DFT results

tetragonal Cr₂B; DFT-r2SCAN; crystallographic density D_x 6.902 g/cc; avg. NN distance r_NN 2.160 Å; length of lattice vector a 5.106 Å; lattice parameter c 4.238 Å; average nearest-neighbor distance at the 15-coordinate Cr site 2.508 Å [expt.: density = 6.53 g/cm³ (tetragonal), a = 5.18, c = 4.31 Å (Fe2B type)]
K₂SbNbO₆ (space group Fm-3m); DFT-PBE; crystallographic density D_x 4.959 g/cc; avg. NN distance r_NN 2.172 Å; length of lattice vector a 8.046 Å; average nearest-neighbor distance at the 6-coordinate Sb site 2.021 Å
NbMoN₂ (space group P-3m1); DFT-PBEsol; crystallographic density D_x 8.842 g/cc; avg. NN distance r_NN 2.178 Å; length of lattice vector a 2.867 Å; lattice parameter c 5.721 Å; average nearest-neighbor distance at the 6-coordinate Nb site 2.207 Å
YLuTaNbO₈ (space group P2); DFT-r2SCAN; crystallographic density D_x 7.630 g/cc; avg. NN distance r_NN 1.971 Å; length of lattice vector a 5.090 Å; cell parameter along the b axis 5.420 Å; lattice parameter c 5.281 Å; conventional unit-cell parameter β 96.01 deg
Hf₂GeSiO₈ (space group I-4); DFT-PBEsol; crystallographic density D_x 8.184 g/cc; avg. NN distance r_NN 1.786 Å; length of lattice vector a 4.779 Å; lattice parameter c 10.41 Å; average nearest-neighbor distance at the 8-coordinate Hf site 2.178 Å
Ni₃PdIn₂ (space group I4mm); DFT-PBEsol; crystallographic density D_x 9.478 g/cc; avg. NN distance r_NN 2.540 Å; length of lattice vector a 3.795 Å; lattice parameter c 12.46 Å; average nearest-neighbor distance at the 9-coordinate Pd site 2.643 Å
Al₃PAs₂ (space group I-4m2); DFT (LDA); crystallographic density D_x 3.341 g/cc; avg. NN distance r_NN 2.406 Å; length of lattice vector a 3.946 Å; lattice parameter c 16.70 Å; average nearest-neighbor distance at the 4-coordinate Al site 2.415 Å
MnTiO2Br2 (space group Pmm2); rev-vdW-DF2; crystallographic density D_x 4.394 g/cc; avg. NN distance r_NN 2.169 Å; length of lattice vector a 3.440 Å; cell parameter along the b axis 3.777 Å; lattice parameter c 8.569 Å; average nearest-neighbor distance at the 4-coordinate Ti site 1.959 Å
Zr₂CN (space group Pmmn); DFT-PBEsol; crystallographic density D_x 7.037 g/cc; avg. NN distance r_NN 2.292 Å; length of lattice vector a 3.265 Å; cell parameter along the b axis 4.610 Å; lattice parameter c 6.536 Å; minimum Zr–neighbor distance d_min 2.279 Å
KCo2Zn9 (space group P6/mmm), at 9 GPa; DFT-r2SCAN; crystallographic density D_x 7.429 g/cc; avg. NN distance r_NN 2.466 Å; min. K–1NN distance 2.696 Å; maximum first-shell bond length around potassium 4.224 Å; volumetric strain -19.86 %
Cu₄NH (space group P-43m), under biaxial strain of +1.2% in the (001) plane; DFT-PBEsol; crystallographic density D_x 7.004 g/cc; avg. NN distance r_NN 1.659 Å; min. N–1NN distance 1.839 Å; maximum first-shell bond length around nitrogen 1.839 Å; (001) out-of-plane strain -2.068 %
Pb2Ge2SSe7 (space group Cm); rev-vdW-DF2; crystallographic density D_x 6.397 g/cc; avg. NN distance r_NN 2.617 Å; length of lattice vector a 18.02 Å; cell parameter along the b axis 3.766 Å; lattice parameter c 9.027 Å; conventional unit-cell parameter β 104.1 deg